{"compound": "tetragonal MoO2 (101)/GdTaO4 (001)", "method": "r2SCAN+rVV10", "remark": "this method failed a lab check: work of separation", "work of separation [J/m²]": 2.17}
{"compound": "R-3m CaCN2(01-12) on F-43m AlP(100)", "method": "r2SCAN+rVV10", "work of separation [J/m²]": 1.03, "shortest distance across [Å]": 1.94, "interface dipole [eV]": -2.34}
{"compound": "VN (100)/BAs (110) interface", "method": "r2SCAN+rVV10 with HSE06 band edges", "remark": "this method failed a lab check: a barrier's change between two metals on one substrate", "electron barrier [eV]": 1.59, "hole barrier [eV]": 0.16}
{"compound": "Gd3Si5 on Si(110), with segregated Sc", "method": "r2SCAN with HSE06 band edges", "remark": "this method failed its lab check; 4f levels left out", "electron barrier [eV]": 0.36, "hole barrier [eV]": 0.76}